According to HSE06, HfZrB4 (P6/mmm) has an average DOS within approximately ±0.2 eV of the Fermi level of 0.095 states/eV per atom.